r2SCAN meta-GGA predicts that Mg5Pt2AgIn2 (space group P4/mbm) has a Drude plasma frequency of 5.09 eV, an rms band velocity at the Fermi level of 7.40 ×10⁵ m/s, a ρ_0 × λ of 15.2 ×10⁻¹⁶ Ω m², an ω_p,min of 4.33 eV, a maximum plasma frequency of 6.34 eV and a product of resistivity and electron mean free path along the most favourable axis of 11.0 ×10⁻¹⁶ Ω m². r2SCAN meta-GGA predicts that SrGa3Al (space group No. 107) has a Drude plasma frequency of 4.56 eV, an rms band velocity at the Fermi level of 9.21 ×10⁵ m/s, a ρ_0 × λ of 23.3 ×10⁻¹⁶ Ω m², an ω_p,min of 2.78 eV, a maximum plasma frequency of 5.22 eV and a product of resistivity and electron mean free path along the most favourable axis of 18.3 ×10⁻¹⁶ Ω m². r2SCAN meta-GGA gives Hf2PtGa2 (space group P4/mbm) a Drude plasma frequency of 2.45 eV, an rms band velocity at the Fermi level of 3.48 ×10⁵ m/s, a ρ_0 × λ of 31.5 ×10⁻¹⁶ Ω m², an ω_p,min of 2.08 eV, a maximum plasma frequency of 3.07 eV and a product of resistivity and electron mean free path along the most favourable axis of 21.8 ×10⁻¹⁶ Ω m². r2SCAN meta-GGA gives Sr8Ag2Ga (space group No. 8) a Drude plasma frequency of 1.51 eV, an rms band velocity at the Fermi level of 2.29 ×10⁵ m/s, a ρ_0 × λ of 53.7 ×10⁻¹⁶ Ω m², an ω_p,min of 1.25 eV, a maximum plasma frequency of 1.70 eV and a product of resistivity and electron mean free path along the most favourable axis of 43.7 ×10⁻¹⁶ Ω m².